Calculated properties

Q: What does vdW-DF-cx give for PZT 50/50 (Pb2ZrTiO6) in I4mm, #107?
A: The directionally averaged hole effective mass (harmonic mean) is 0.491 m0.

Task: estimate the PBEsol result for Sn3SiO8 in Pmm2, #25.
Answer: directionally averaged hole effective mass (harmonic mean) 1.652 m0 and energy relative to the Immm ordering 20.06 meV per atom

Task: estimate the PBEsol result for SnCdSi2O6 in C2/c.
Answer: directionally averaged hole effective mass (harmonic mean) 1.256 m0

Q: What does PBEsol give for Sn2GeSiO8 in P2/m, #10 (+3% biaxial strain in the (001) plane)?
A: The directionally averaged hole effective mass (harmonic mean) is 2.001 m0, the E(ε) − E(0) is 18.16 meV per atom and the mean in-plane normal stress in the tension-positive convention is 9.512 GPa.

Task: estimate the r2SCAN result for Zn8S5Se3 in P3m1, #156 (+1% uniaxial strain along [1-100]).
Answer: directionally averaged hole effective mass (harmonic mean) 0.466 m0, E(ε) − E(0) 0.596 meV per atom and uniaxial stress (+ tensile, − compressive) 0.914 GPa

Task: estimate the PBE result for Sc2InAlO6 in R3, #146 (+1% biaxial strain in the (0001) plane) (remark: doubtful).
Answer: directionally averaged hole effective mass (harmonic mean) 1.387 m0

Q: What does PBEsol give for wurtzite aluminum nitride (-2.4% biaxial strain in the (10-10) plane, other dimensions held)?
A: The directionally averaged hole effective mass (harmonic mean) is 0.673 m0, the E(ε) − E(0) is 18.50 meV per atom and the mean in-plane normal stress in the tension-positive convention is -12.33 GPa.

Task: estimate the PBE result for Al2AsSb in P3m1, #156.
Answer: directionally averaged hole effective mass (harmonic mean) 0.229 m0

Task: estimate the revPBE result for Sc5InAlN7 in Cm, #8.
Answer: directionally averaged hole effective mass (harmonic mean) 0.572 m0

Task: estimate the LDA (VWN) result for 1T-vanadium(II) chloride (remark: not the ground state; doubtful).
Answer: directionally averaged hole effective mass (harmonic mean) 5.432 m0

Task: estimate the PBE result for marcasite iron disulfide in Pnnm, #58 (+3% biaxial strain in the (001) plane).
Answer: directionally averaged hole effective mass (harmonic mean) 0.903 m0, E(ε) − E(0) 23.06 meV per atom and mean in-plane normal stress in the tension-positive convention 8.744 GPa

Q: What does AM05 give for dipotassium disulfide (KS) in P-62m, #189?
A: The directionally averaged hole effective mass (harmonic mean) is 1.800 m0.

Task: estimate the PBE result for YGaAl2N4 in Pm.
Answer: directionally averaged hole effective mass (harmonic mean) 2.215 m0

Task: estimate the PBE result for MgHf2O5 in Cmcm, #63 (remark: doubtful).
Answer: directionally averaged hole effective mass (harmonic mean) 1.043 m0

Task: estimate the PBEsol result for Sr4ZrTi3O12 in Pmmm, #47 (-0.5% biaxial strain in the (010) plane).
Answer: directionally averaged hole effective mass (harmonic mean) 1.261 m0, E(ε) − E(0) 0.801 meV per atom and mean in-plane normal stress in the tension-positive convention -1.809 GPa

Task: estimate the LDA result for MgGaAlSe4 in I-4, #82 (at 2 GPa).
Answer: directionally averaged hole effective mass (harmonic mean) 0.376 m0

Task: estimate the TPSS result for KYTi2O6 in P4/mmm, #123 (on the lattice of KYHf2O6).
Answer: directionally averaged hole effective mass (harmonic mean) 1.524 m0

Task: estimate the PBEsol result for La2ScAlO6 in R-3, #148 (remark: doubtful).
Answer: directionally averaged hole effective mass (harmonic mean) 1.011 m0

Task: estimate the PBEsol result for zirconium silicate (ZrSiO4) in Pmc21, #26.
Answer: directionally averaged hole effective mass (harmonic mean) 3.261 m0

Q: What does PBE give for K2TaSbO6 in P4/mmm (remark: doubtful)?
A: The directionally averaged hole effective mass (harmonic mean) is 1.287 m0.

Q: What does PBEsol give for In3P2As in I-4m2, #119 (-1.6% biaxial strain in the (100) plane) (remark: doubtful: the gap is so narrow that the bands may be inverted)?
A: The directionally averaged hole effective mass (harmonic mean) is 0.067 m0.

Q: What does r2SCAN give for TaVO5 in P21/m, #11 (-3% biaxial strain in the (010) plane)?
A: The directionally averaged hole effective mass (harmonic mean) is 2.111 m0, the E(ε) − E(0) is 24.42 meV per atom and the mean in-plane normal stress in the tension-positive convention is -10.95 GPa.

Q: What does r2SCAN give for titanium orthosilicate (TiSiO4) in P2, #3 (-0.5% biaxial strain in the (001) plane) (remark: doubtful)?
A: The directionally averaged hole effective mass (harmonic mean) is 2.204 m0.

Q: What does PBE give for InAlO3 in R3c (remark: doubtful)?
A: The directionally averaged hole effective mass (harmonic mean) is 2.684 m0.